Computed values

crystal  system  theory  remark  molybdenum 3d5/2 electron binding energy below the Fermi level after calibration against a single experimental peak [eV]  ΔBE(Mo 3d5/2) vs. the substrate peak [eV]
Mo(110), with half a layer of O in threefold hollows (2×1)  surface Mo atom (bonded to 10 Mo, and to O of the adsorbate; 1.2 Å below the adsorbate-free surface's top heavy atom) beside reacted HCOOH (split into CHO2 (on Mo) and H (on O)), coverage 0.89 per nm²  PBEsol ΔSCF on r2SCAN+rVV10 geometries  other products may be lower  227.70  -0.20